Computed values

crystal	space group	functional	bulk modulus [GPa]
TmWC2	Pnma	DFT-r2SCAN	225
La₅RuSi₂	Pbam	DFT-r2SCAN	53
Zr₂NbZn	P4/mmm	DFT-r2SCAN	110
Cu₂FeF₉	P-3m1	r²SCAN+U	116